Calculated properties

According to r²SCAN, scandium orthoniobate (ScNbO₄) (space group C2/m) has a volume per atom of 13.7 A^3/atom. According to HSE06, Ti₄C₂SbTe (space group P6̄m2) (remark: doubtful: it includes the strain energy of another functional's geometry) has a formation energy of -0.83 eV per atom. According to MACE-MPA-0 (machine-learned potential), InSbTe₂ (space group P4/mmm) has a volume per atom of 32.0 A^3/atom. According to PBEsol, Y4ScInN6 (space group Pm) has an isotropic aggregate VP of 7.215 km/s, an aggregate shear-wave velocity VS of 4.244 km/s and a Debye temperature from elastic constants of 587.4 K.